## (111)-oriented Al2 Co4 Hf1 Mn1 surface [P4/mmm, #123]
r2SCAN results
work function φ: 4.23 eV